Simulation summary

WSeTe, sheet, +1.5% uniaxial strain along a shortest lattice vector by Stillinger-Weber (force field) → strain energy 2.405 meV atom⁻¹, in-plane uniaxial stress (+ tensile, − compressive) 1.502 N/m
SnSi7C8 (space group Cm), -0.5% biaxial strain in the (001) plane by GGA-PBEsol → longest Sn bond length in the first coordination shell 2.125 Å, out-of-plane strain normal to (001) 0.167 %